DFT results

compound & symmetry & theory & result \\
\hline
CCPS & P21/c, No. 14 & r2SCAN+rVV10 & largest sphere-integrated spin magnetisation 2.76 Bohr magnetons; energy of the most stable non-altermagnetic spin configuration with respect to the most stable altermagnetic one -7.6 meV per magnetic atom \\
Hg3MnS4 & Pmn21, No. 31 & r2SCAN+rVV10 & largest sphere-integrated spin magnetisation 4.14 Bohr magnetons; energy of the most stable non-altermagnetic spin configuration with respect to the most stable altermagnetic one -3.4 meV per magnetic atom \\
Hf2Mn3Al & P63/mmc, No. 194 & DFT-r2SCAN & largest sphere-integrated spin magnetisation 3.18 Bohr magnetons; energy of the most stable non-altermagnetic spin configuration with respect to the most stable altermagnetic one -48 meV per magnetic atom \\
MnZr3Se6 & R-3, No. 148 & DFT-r2SCAN & largest sphere-integrated spin magnetisation 4.17 Bohr magnetons \\
Sr2TiMoO6 & C2/m, No. 12 & r2SCAN+U & largest sphere-integrated spin magnetisation 1.02 Bohr magnetons \\
RbUBr6 & R-3 & r2SCAN+rVV10 & largest sphere-integrated spin magnetisation 1.20 Bohr magnetons \\
Ba3Cu2PuO9 & C2/m, No. 12 & r2SCAN+U & largest sphere-integrated spin magnetisation 1.26 Bohr magnetons \\
Sc2Mn4Zn3C3 & C2/c, No. 15 & DFT-r2SCAN & largest sphere-integrated spin magnetisation 2.04 Bohr magnetons; energy of the most stable non-altermagnetic spin configuration with respect to the most stable altermagnetic one -37 meV per magnetic atom \\